Computed values

1. ZnInAlO4 (R3m), (11-20) surface, 8.2 Å film: PBEsol (remark: doubtful: it includes the strain energy of another functional's geometry) surface energy per unit area 1.37 J/m^2
2. Cd2Hg3Te6Zn(010) surface (Cm, no. 8), t_film = 6.7 Å: LDA surface energy per unit area 0.29 J/m^2
3. MnP-type GePt(100) surface, t_film = 11.5 Å: SevenNet-l3i5 (machine-learned potential) surface energy per unit area 1.07 J/m^2
4. GeSi5Ta3(001) surface (C2, no. 5), t_film = 19.8 Å: PET-MAD-S 1.6 (machine-learned potential) surface energy per unit area 2.30 J/m^2
5. C2CaMgN4(010) surface (C2/m, no. 12), t_film = 5.2 Å: PET-OMAD-S (machine-learned potential) surface energy per unit area 0.71 J/m^2
6. Al2AsInP2(11-20) surface (P3m1, no. 156), t_film = 8.0 Å: PET-MAD-S 1.6 (machine-learned potential) surface energy per unit area 0.81 J/m^2
7. rock-salt TiC (Fm-3m), (001) surface, 17.2 Å film: PBEsol surface energy per unit area 1.88 J/m^2 [lab value: TiC (Fm-3m): mean surface energy 1.19 J/m² (polycrystal)]
8. LiO2Sc(001) surface (P4_12_12, no. 92), t_film = 8.2 Å: rSCAN (remark: doubtful: it includes the strain energy of another functional's geometry) surface energy per unit area 1.35 J/m^2